Q: What does r2SCAN give for La2Zn7Ag (Amm2)?
A: The average distance between Ag and its 5 nearest neighbours is 2.618 Å.

Task: estimate the PBEsol result for Sr₂Mg₂Ag₃AuZn₂ (C2).
Answer: average distance between Ag and its 5 nearest neighbours 2.795 Å and average distance between Au and its 5 nearest neighbours 2.769 Å